TiN(100) (clean surface), trimethylindium adsorbed on a full inhibitor layer of butanethiol (bound by BuSH → C4H9S* + ½ H2; 5.6 per nm²), less one molecule per cell,, 1.78 nm² surface unit cell / r2SCAN+rVV10 (remark: not checked against measurements; its electronic state is in doubt; the reference layer relaxed to a lower form) / molecular adsorption energy (negative if bound): -0.45 eV
bare W(110), AlCl3 adsorbed on a full inhibitor layer of aniline (bound by aniline → C6H6N* + ½ H2; 2.7 per nm²), 1.48 nm² cell / optB88-vdW//r2SCAN+rVV10 (remark: not checked against measurements) / molecular adsorption energy (negative if bound): -1.74 eV
amorphous HfO2 with 6.7 F per nm², tricarbonyl(trimethylenemethane)ruthenium adsorbed on a full inhibitor layer of aniline (bound by aniline → aniline*; 3.3 per nm²), less one molecule per cell,, 1.19 nm² cell / r2SCAN+rVV10 (remark: not checked against measurements; one patch of a glass that a learned potential made; the slab has a lower form) / molecular adsorption energy (negative if bound): -0.74 eV
clean ruthenium (0001) surface, H2O adsorbed on a full inhibitor layer of N,N-dimethylaniline (bound by PhNMe2 → C8H10N* + ½ H2; 1.9 per nm²), 1.57 nm² surface unit cell / r2SCAN+rVV10 (remark: this method missed its lab check on layers' densities and losses) / molecular adsorption energy (negative if bound): -0.47 eV